DFT results

| formula | symmetry | system | method | remark | result |
|---|---|---|---|---|---|
| wurtzite GaN | P63mc | Mn on Ga's site next to a vacancy of Ga, charge +1, spin 2, about C1 symmetry, nucleus: N with 3 Ga at 1.93 Å, 5.13 Å from the atom with the most spin | r2SCAN on HSE06 geometries | a state with opposed spins is lower; the ground state is unsure; in a test radical the isotropic part was over 25% off the all-electron value | ¹⁴N isotropic hyperfine coupling constant 14.7 MHz; dipolar hyperfine coupling T of ¹⁴N (A∥ = A_iso + 2T) 8.91 MHz |
| wurtzite AlN | - | N_i–N_i center, charge -1, spin 1/2, about C1 symmetry, nucleus: N with 2 N at 1.33 to 1.43 Å and 2 Al at 1.80 to 2.04 Å, part of the defect, 1.33 Å from the atom with the most spin | PBEsol on HSE06 geometries | - | ¹⁴N isotropic hyperfine coupling constant 1.70 MHz; dipolar hyperfine coupling T of ¹⁴N (A∥ = A_iso + 2T) 11.6 MHz; ¹⁴N nuclear quadrupole coupling constant 3.92 MHz; Voronoi atomic spin population ρ 0.207 electrons |
| BN | F-43m | C on N's site next to O on N's site, charge +1, spin 1/2, about C1 symmetry, nucleus: N with 4 B at 1.54 to 1.59 Å, 2.6 Å from the atom with the most spin | r2SCAN on HSE06 geometries | in a test radical the isotropic part was over 25% off the all-electron value | ¹⁴N isotropic hyperfine coupling constant 6.31 MHz; dipolar hyperfine coupling T of ¹⁴N (A∥ = A_iso + 2T) 3.44 MHz |